Simulation summary

Q: What does PBEsol give for NiAg9Al2 in P-3m1 (at 2.5 GPa)?
A: The volume is 16 A^3/atom.

Q: What does PBE+D3(BJ) give for monoclinic ZrSSe in #12 (+1.5% uniaxial deformation along [010])?
A: The volume is 23 A^3/atom.

Task: estimate the PBE result for tetragonal SnZnAg<sub>2</sub>Te<sub>4</sub> in #121 (-4.5% uniaxial deformation along [001]).
Answer: ΔE vs. the undeformed cell 5.053 meV per atom and uniaxial stress (tension positive) -1.000 GPa

Q: What does HSEsol give for trigonal B<sub>2</sub>NP in #156?
A: The calculated bandgap is 0.9 eV.